alpha-quartz SiO2 (P3221), Zr on Si's site next to interstitial K, charge 0, spin 1/2, about C1 symmetry, nucleus: O with 2 Si at 1.62 Å, 3.31 Å from the atom with the most spin | r2SCAN on HSE06 geometries (remark: this charge is never the stable one; in a test radical the isotropic part was over 25% off the all-electron value) | isotropic ¹⁷O HFCC -20.0 MHz | anisotropic part b of the ¹⁷O hyperfine interaction (A∥ = a_iso + 2b) -0.83 MHz
mono-Cl-terminated Si(100)-(2×1) (one Cl bonded to each dimer atom), etch step (*O)2(*SiCl)SiCl + Cl(g) → (*O)2SiCl2 + *SiCl• (Cl• breaking the Si-Si dimer bond; O inserted in two of its back bonds), surface area of 1.18 nm² per cell | r2SCAN+rVV10 | ZPE(TS) − ZPE(adsorbed state) -0.02 eV